| crystal | space group | case | functional | result |
|---|---|---|---|---|
| Ir1 Zn15 | P-6m2, #187 | Zn-site Cd (site 1 of 5), 1 out of 45 | SOGGA11 | DOS near EF (about ±0.4 eV) 0.229 states/eV per atom |
| Pt3 Se8 V1 | P2/m, #10 | neutral antisite Pt on the Se sublattice (site 1 of 4), supercell size: 24 atoms | r2SCAN+rVV10 | DOS near EF (about ±0.4 eV) 0.366 states/eV per atom; near-EF spin polarization 32.53 %; net spin magnetic moment per cell 3.075 μ_B; largest on-site spin moment 1.844 μ_B |
| Y2GaAu | Amm2 | - | r2SCAN | DOS near EF (about ±0.4 eV) 0.656 states/eV per atom |
| D03 Fe3Ga | - | Fe-site Ni (next to 8 Fe), 1 out of 24 | BEEF-vdW | DOS near EF (about ±0.4 eV) 1.003 states/eV per atom; near-EF spin polarization -49.52 %; net spin magnetic moment per cell 49.94 μ_B; largest on-site spin moment 2.427 μ_B |